Computed values

Compound, Symmetry, Theory, V/N [A^3/atom]
WS3, "Pm-3m, No. 221", TPSS, 25.6